Simulation summary

harmonic transition-state theory on optB88-vdW//rev-vdW-DF2 predicts that the reaction SiH2OC(CH3)(CHC(CH3)(O))* → acac* + SiH2* on Ru(10-11) (acac: acetylacetonate) (remark: the same calculation in rev-vdW-DF2 missed its lab check on barriers; the barrier may be too low, as DFT didn't follow the whole path; a reactant or product has no intact minimum) has a log10 of the reverse rate constant in s⁻¹ at 300 °C, per site at unit coverages of 7.0.
harmonic transition-state theory on RPBE//rev-vdW-DF2 gives the reaction step from Al(CH3)3F* and MoF4* to Al(CH3)2F* and Mo(CH3)F4* on the Mo(110) facet (remark: a pose with a barely broken bond is lower) a log10 of the reverse rate constant in s⁻¹ at 300 °C, per site at unit coverages of -3.5.